Simulation summary

We ran RPBE//rev-vdW-DF2 on SiCl adsorbed on Ni-terminated δ-Ni2Si(100) (axes b < a < c) precovered with 15.3 Si per nm² (surface cell area 1.05 nm²) (remark: the same calculation in rev-vdW-DF2 missed its lab check on clean surfaces; the surface itself rearranges) and found that its formation energy (against SiH4(g), HCl(g) and H2(g)) is -0.50 eV and its change in adsorption energy from the clean surface (positive if weaker) is 0.93 eV.

We ran optB88-vdW//rev-vdW-DF2 on Zr(CH3)CpCl2 adsorbed on Al-terminated D023-ZrAl3(110) (remark: the same calculation in rev-vdW-DF2 missed its lab check) and found that its formation energy (against Zr(s), CH4(g), HCl(g) and H2(g)) is 0.61 eV.

We ran HSE06 on interstitial H near the interface of Al2O3 on In-terminated InP(001) (4.4 Å into the amorphous Al2O3 from interface 1, the upper cation-terminated (001) face of InP against Al2O3, bonded to 1 O at charge +1, bonded to 2 Al at charge -1, Fermi level at the VBM of InP, against H2 molecules) (remark: one site in one model; its depth differs with its charge; not checked against measurements) and found that its formation energy (charge +1) is -2.11 eV.

We ran optB88-vdW//rev-vdW-DF2 on AlH2/Al-terminated Al3Ta(110) with an Ta precoverage of 17.9 nm⁻² (surface cell area 1.4 nm²) (remark: the same calculation in rev-vdW-DF2 missed its lab check on clean surfaces; an adsorbed state may be short-lived) and found that its formation energy (against Al(s) and H2(g)) is -2.27 eV and its change in adsorption energy from the clean surface (positive if weaker) is -2.06 eV.

When a single O2 molecule in an interstitial position in amorphous 1:5 In-Ga oxide (for EF at the CB minimum and a reservoir of O2 gas, at the edge of a void where it settles at charge 0 as triplet O2 with a 2.55 Å O–In bond, the remaining O having zero metal coordination) is calculated with HSE06 (remark: a learned potential made the glass; not checked against measurements, and a related check on crystals missed; without dispersion; one site in one model), the formation energy (charge -1) is 0.34 eV and the formation energy (charge -2) is -0.40 eV.

We ran rev-vdW-DF2 on C* on Mo(110) with 6.2 pre-adsorbed I* per nm² (surface cell area 1.12 nm²) (remark: this method missed its lab check on clean surfaces) and found that its formation energy (against CH4(g) and H2(g)) is 1.10 eV and its change in adsorption energy from the clean surface (positive if weaker) is 0.23 eV.

We ran rev-vdW-DF2 on the SiHCl2 adsorbate on the silicon-terminated (10-12) face of NbSi2 already covered by 13.7 additional silicon atoms per square nanometer (surface cell area 1.53 nm²) (remark: this method missed its lab check on clean surfaces; the surface itself rearranges; the layer has a lower arrangement that the search missed) and found that its formation energy (against HCl(g), SiH4(g) and H2(g)) is -2.50 eV and its change in adsorption energy from the clean surface (positive if weaker) is -0.01 eV.

When O_i in a-Ga-Zn-O (Ga:Zn = 2:1) (at a site where it rests at charge 0 as a peroxide ion, with O bonded to Ga at 1.96 Å, Zn at 2.02 Å, and O bonded to Zn at 1.98 Å, Ga at 1.98 Å, Fermi level at the conduction band minimum, against ½O2) is calculated with r²SCAN (remark: a learned potential made the glass; not checked against measurements, and a related check on crystals missed; a single hole may be bound too weakly; one site in one model; includes a lasting rearrangement of the glass), the formation energy (charge -1) is -0.37 eV.

We ran HSE06 on O interstitial in amorphous In-Ga-Zn-O (In:Ga:Zn = 2:3:1) (site adopting a peroxide structure at charge 0, where one O sits 1.90 Å from Ga and 2.16 Å from In, and the other 1.94 Å from Ga and 2.18 Å from Zn, electron chemical potential at the CBM, energies relative to ½O2) (remark: a learned potential made the glass; not checked against measurements, and a related check on crystals missed; a single hole may be bound too weakly; one site in one model; includes a lasting rearrangement of the glass) and found that its formation energy (charge -1) is 0.03 eV.

When TaH3(cyclo[CCHCHCHCH])Cp adsorbed on N-terminated ε-TaN(10-11) is calculated with rev-vdW-DF2 (remark: this method missed its lab check; an adsorbate's ring lies on the surface, and has nearly left its metal), the formation energy (against Ta(s), CH4(g) and H2(g)) is 5.75 eV.

We ran RPBE//rev-vdW-DF2 on the CHCHCCHCHCHCO adsorbate on Rh(100) (remark: the same calculation in rev-vdW-DF2 missed its lab check) and found that its formation energy (against CH4(g), H2O(g) and H2(g)) is 8.71 eV.

When C_i near the SiO2/4H-SiC(0001) and (000-1) interfaces (structure model 3) (5.0 Å into the amorphous SiO2 from interface 2, the C face, (000-1), of 4H-SiC against SiO2, bonded to 1 O + 1 Si at charge +2, bonded to 1 O + 2 Si at charge -2, Fermi level at the VBM of 4H-SiC, against graphite) is calculated with r²SCAN (remark: one site in one model; includes a wider rearrangement of the stack; the defect moves or rebonds away from this site; not checked against measurements), the formation energy (charge -2) is 11.23 eV.